First-principles data

ZrSc$_{2}$Mg in P4/mmm, No. 123 by DFT-HSE06 => N(E) within ~0.4 eV of E$_{F}$ 0.751 states/eV per atom
1T-titanium(IV) sulfide in P$\bar{3}$m1, No. 164, ruthenium dopant on a titanium site, 1/9 substitution by rVV10 (remark: doubtful: the moment doesn't fit the electron count, so bands are partly filled on this k-mesh) => N(E) within ~0.4 eV of E$_{F}$ 0.336 states/eV per atom, spin polarisation of the electronic states near the Fermi level -8.92 %, total spin moment per cell 0.841 Bohr magnetons, largest atomic spin magnetic moment 0.441 Bohr magnetons
CoLaSrH$_{6}$ in F$\bar{4}$3m, No. 216, iron dopant on a cobalt site, 1/8 substitution by DFT-PBEsol => N(E) within ~0.4 eV of E$_{F}$ 0.334 states/eV per atom, spin polarisation of the electronic states near the Fermi level 7.36 %, total spin moment per cell 3.707 Bohr magnetons, largest atomic spin magnetic moment 0.596 Bohr magnetons
Nb$_{3}$AsTe$_{3}$ in P6$_{3}$/m, No. 176 by r2SCAN+SOC => N(E) within ~0.4 eV of E$_{F}$ 0.410 states/eV per atom